First-principles data

Calculations on Ba2FeNbO6 (P4/mmm) (P4/mmm order with 33% unlike pairs) with HSE06 yield a maximum spin magnetic moment on a single atom of 4.236 Bohr magnetons.
Calculations on VTe2 (P-3m1) with HISS yield a maximum spin magnetic moment on a single atom of 2.000 Bohr magnetons.
Calculations on InCrFCl2 (P4/mmm) (spins parallel) with HISS yield a maximum spin magnetic moment on a single atom of 3.119 Bohr magnetons.
With HSE06, we obtain for FePdSe4 (C2/m) (spins parallel) a maximum spin magnetic moment on a single atom of 2.723 Bohr magnetons.
With PBEsol, we obtain for Mn3CdO4 (R-3m) a maximum spin magnetic moment on a single atom of 4.072 Bohr magnetons.
With r2SCAN, we obtain for VHfS4 (I-4) (spins alternating (110) planes) a maximum spin magnetic moment on a single atom of 0.970 Bohr magnetons.
With PBEsol, we obtain for Sr2RuPbO6 (P4/mmm) (remark: doubtful) a maximum spin magnetic moment on a single atom of 1.661 Bohr magnetons.
With PBEsol, we obtain for CsCrSO6 (P312) (spins up-up-down) a maximum spin magnetic moment on a single atom of 0.981 Bohr magnetons and an energy relative to the ferromagnetically initialized state of -5.736 meV per Cr atom.
With r2SCAN, we obtain for SrMnIn3 (Pm-3m) (+2% uniaxial strain along [001], other dimensions held) a maximum spin magnetic moment on a single atom of 3.253 Bohr magnetons, an energy relative to the unstrained structure of 3.993 meV per atom and a tension-positive uniaxial stress of 2.265 GPa.
With HLE16, we obtain for Cs2FeSe2 (Ibam) a maximum spin magnetic moment on a single atom of 3.378 Bohr magnetons.
Calculations on LiIrF6 (R-3m) with PBEsol+SOC yield a maximum spin magnetic moment on a single atom of 0.519 Bohr magnetons and a largest orbital moment magnitude on any atom of 0.164 Bohr magnetons.
With PBEsol, we obtain for Ca2CoWO6 (P21/c) (spins ferromagnetic) a maximum spin magnetic moment on a single atom of 2.544 Bohr magnetons.
Calculations on Zr2VS4Te2 (Cm) with HSE03 yield a maximum spin magnetic moment on a single atom of 1.759 Bohr magnetons.
Calculations on PbCrF6 (Fm-3m) with HSE12s yield a maximum spin magnetic moment on a single atom of 2.091 Bohr magnetons.
Calculations on MnPdSeS3 (Cm) (+0.8% uniaxial strain along [010]) with rSCAN yield a maximum spin magnetic moment on a single atom of 3.199 Bohr magnetons.
Calculations on Rb3CrTe4 (I-43m) (-0.5% biaxial strain in the (001) plane) with HSE12s yield a maximum spin magnetic moment on a single atom of 3.270 Bohr magnetons.
With LDA, we obtain for NiTa2Cl12 (P-1) a maximum spin magnetic moment on a single atom of 1.348 Bohr magnetons.
With r2SCAN, we obtain for CeAuOS (Cmme) a maximum spin magnetic moment on a single atom of 0.909 Bohr magnetons.
With SCAN0, we obtain for CuFeBr2I2 (P1) (+1% biaxial strain in the (010) plane) a maximum spin magnetic moment on a single atom of 3.978 Bohr magnetons.
With HSE12s, we obtain for α-Fe2O3 (R-3c) (at 10 GPa) (remark: doubtful: the result may owe much to the strain of another method's geometry) a maximum spin magnetic moment on a single atom of 1.020 Bohr magnetons. As measured, Fe2O3 (α, R-3c) at ambient pressure has an ordered moment of 4.9 μB (for Fe, 4.2 K).
With B3LYP, we obtain for Sn2NiF6 (P-3) (spins alternating (10-11) planes) a maximum spin magnetic moment on a single atom of 1.770 Bohr magnetons.
With N12-SX, we obtain for BaYCrNiO5 (P4mm) a maximum spin magnetic moment on a single atom of 2.675 Bohr magnetons.
With HSE06, we obtain for WTi3O8 (Immm) (+2.4% biaxial strain in the (001) plane) a maximum spin magnetic moment on a single atom of 1.164 Bohr magnetons.
Calculations on TiTaO4 (P2_1/c) with HSE06 yield a maximum spin magnetic moment on a single atom of 0.857 Bohr magnetons.